Simulation summary

According to HSE06 with spin–orbit coupling, holes in tetragonal KCuO (space group I4/mmm) has a (S²σ/τ)_max at T = 300 K of 9.5 ×10¹⁰ W/(m K² s), a (S²σ/τ)_max at T = 600 K of 17 ×10¹⁰ W/(m K² s) and a (S²σ/τ)_max at T = 900 K of 19 ×10¹⁰ W/(m K² s).
At the r2SCAN meta-GGA level, monoclinic LaSbO4 (space group P21/c) shows a h⁺ polaron eff. mass of 9.0 m_0.